Simulation summary

r2SCAN meta-GGA gives triclinic ordered Ga0.7Al0.3 (space group No. 2) a shear modulus of 18.5 GPa, a Young's modulus of 50.6 GPa, a Poisson ratio of 0.37, a density of 5.33 g/cm³, a hydrostatic bulk modulus of 63.0 GPa and a universal anisotropy index of 1.0.
r²SCAN+rVV10 gives orthorhombic AuLaSrTe3 (space group No. 63) a shear modulus of 11.6 GPa, a Young's modulus of 31.6 GPa, a Poisson ratio of 0.37, a density of 6.95 g/cm³, a hydrostatic bulk modulus of 40.2 GPa and a universal anisotropy index of 13.